Simulation summary

formula	symmetry	system	method	result
CaSc2O4	Cmcm	(130) surface	r2SCAN	surface energy per unit area 1.08 J/m^2
monoclinic O3SiV	C2/c	(22-1) surface plane	r2SCAN+U	surface energy per unit area 1.26 J/m^2
FeGaB	P-6m2	-	PET-OMat, harmonic, on a structure that the potential relaxed and DFT didn't	MLIP-predicted lowest ω_opt(Γ) (< 0 if imaginary) 69 cm-1; highest Γ-point phonon frequency without LO-TO splitting (machine-learning potential) 965 cm-1; lowest cell-doubling zone-boundary phonon frequency (MLIP, imaginary modes shown as negative) 33 cm-1; largest imaginary phonon frequency from a machine-learning potential (given as negative, 0 if none) 0 cm-1; upper limit of the phonon spectrum predicted by an ML potential 1019 cm-1; ⟨ω_ph⟩ (ML potential) 331 cm-1
cubic LiO4V2	Fd-3m	-	r2SCAN+U	largest atomic magnetic moment 1.20 μB; saturation magnetization 0.50 T; magnitude of the spin polarization at the Fermi level 100 %; energy gain of the FM state over the most stable alternative spin configuration 10 meV per magnetic atom